Task: estimate the r²SCAN result for a (0 0 1) slab of monoclinic Hf₂RuAu₆ in C2/m (18.5 Å thick film).
Answer: DOS within ~0.2 eV of E_F 0.329 states/eV per atom